Computed values

hexagonal LuO19Ta7 (space group P-6c2), (0001)-oriented surface by DFT-r2SCAN → γ_surf 1.56 J/m2
orthorhombic AgCaLaSe3 (space group Pnma) by DFT-r2SCAN → volume 25.6 Å3/atom
LiAl3SiAs2 (space group P3m1) by DD-RSH-CAM with spin-orbit coupling → calculated bandgap difference (lowest direct − fundamental, DD-RSH-CAM) 0.73 eV
orthorhombic CsMgPrS3 (space group Cmcm), (130)-oriented surface by r2SCAN+rVV10 → γ_surf 0.48 J/m2
triclinic AlO4V (space group P-1) by DFT-r2SCAN → net magnetization 0.00 Bohr magnetons per atom
triclinic CF8O10V8 (space group P-1) by r2SCAN+U → modulus of rigidity (G) 36 GPa, elastic modulus (E) 97 GPa
trigonal B2S4W (space group P3) by DFT-HSE06 → calculated electronic band gap 2.21 eV
orthorhombic CoGa2GeNi2 (space group Amm2) by DFT-PBEsol → K_0 159 GPa
Mg2SiO4 (space group I-42d) by DFT-r2SCAN → formation energy -3.02 eV atom⁻¹; vs measured: Mg2SiO4 (forsterite, Pnma): formation enthalpy -2176.9 kJ/mol (298 K)
orthorhombic Ca6Li2O11Sc4 (space group Pmmm) by DFT-r2SCAN (remark: the magnetic order is undecided) → largest local moment 0.33 μ_B, saturation magnetic polarisation J_s 0.07 T, magnitude of the spin polarization at the Fermi level 70 %, energetic preference for ferromagnetism over the lowest-lying alternative ordering 0.0 meV per magnetic atom
orthorhombic AlN (space group Pbam) by DFT-r2SCAN → modulus of rigidity (G) 129 GPa, elastic modulus (E) 321 GPa; vs measured: AlN (P63mc): shear modulus 130 GPa; AlN (hexagonal, P63mc): Young's modulus 350 GPa (ceramic, approximate)
Zr2CCl2 (space group P-3m1) by DFT-r2SCAN → formation energy -1.74 eV atom⁻¹
rhombohedral Al9DyNi3 (space group R32), (11-20)-oriented surface, spin-restricted by DFT-r2SCAN → γ_surf 1.65 J/m2
monoclinic F2OS (space group Cm) by the Bethe-Salpeter equation for an X-ray absorption spectrum (on r2SCAN's bands) → S K-edge XANES first-peak cross section (BSE) 0.74 Mb
anti-bixbyite Mg3P2 by DD-r2SCANH → calculated electronic band gap 2.68 eV; vs measured: band gap 1.6 eV (approximate value)
rhombohedral Al4C6Hf3 (space group R-3m) by DFT-r2SCAN → width of the energy window where the principal components of Re ε differ in sign 0.18 eV, C* (CIE L*C*h) 10, CIE 1976 lightness (L*) 59, colour coordinate a* 10, b* (yellowness/blueness) 0.0, minimum plasma frequency over polarization directions 0.85 eV
rhombohedral In3KS5 (space group R32) by r2SCAN+rVV10 → net magnetization 0.00 Bohr magnetons per atom
rhombohedral AgB3Mg2 (space group R-3m), (0001)-oriented surface by DFT-r2SCAN → vacuum work function 4.10 eV
hexagonal LaP (space group P6_3/mmc) by HSEsol → calculated smallest direct band-gap energy E_g,dir 0.43 eV, ρ_calc 5.18 g/cm3, energy above the convex hull of competing phases 42 meV/atom; vs measured: LaP (Fm-3m): density 5.22 g/cm³
CaMgSn2Sb4 (space group R-3m) by r2SCAN+rVV10 → modulus of rigidity (G) 17 GPa, elastic modulus (E) 46 GPa
tetragonal Ir3La5 (space group I-4) by DFT-r2SCAN → ρ_calc 9.24 g/cm3, energy above the convex hull of competing phases -11 meV/atom, cohesion energy 5.86 eV atom⁻¹, total DOS at the Fermi energy 0.60 per eV per atom
hexagonal BaCu (space group P6_3/mmc) by r2SCAN+rVV10 → net magnetization 0.00 Bohr magnetons per atom
rhombohedral NbSe (space group R-3m) by DFT-r2SCAN → volume 19.8 Å3/atom
HfTa5Al2 (space group P-4m2) by DFT-r2SCAN → formation energy -0.12 eV atom⁻¹
cubic CaCr3O4 (space group Pm-3n) by r2SCAN+U → formation energy -2.26 eV atom⁻¹
orthorhombic Ge6Ho2Ni (space group Amm2) by DFT-r2SCAN → formation energy -0.54 eV atom⁻¹
rhombohedral Al6GaSb7 (space group R3) by DFT-r2SCAN → formation energy -0.26 eV atom⁻¹
orthorhombic BeMgO8Ti2V2 (space group Cmc2_1) by r2SCAN+U with independent particles and r2SCAN+U's gap → ε_∞ (IPA) 6.94, linear absorption coefficient at a wavelength of 589 nm 18.95 per μm, maximum theoretical power conversion efficiency (PCE) of a solar absorber layer 30 nm thick 14.3 %
cubic FGe4In4O13 (space group F-43m) by r2SCAN+rVV10 → minimum plasma frequency over polarization directions 2.46 eV, plasma frequency anisotropy ω_p,mid/ω_p,max along the principal axes 1, total solar absorptance of a smooth, flat surface 80 %, visible light transmission (VLT) at 10 nm film thickness 97 %, −ε′/ε″ (633 nm) 0.00, power reflection coefficient at 633 nm 5 %
trigonal Br3Cl3INb3Te (space group P-3m1) by the static χ⁽²⁾, static, by perturbation theory → largest static nonlinear optical coefficient d for parallel polarisations 0.00 pm/V, powder-averaged static SHG coefficient 0.00 pm/V
tetragonal BiLiS4Sn (space group P4/nnc) by DFT-HSE06 → calculated electronic band gap 2.18 eV
monoclinic LaO6Rh3 (space group C2/m) by DFT-r2SCAN → average sound velocity v_m 3.31 km/s, maximum sound velocity over all directions 6.59 km/s, min. single-crystal sound speed (all directions) 2.28 km/s, acoustic impedance Z (polycrystal) 38.8 MRayl, Cahill minimum thermal conductivity κ_min at 300 K 1.01 W/m-K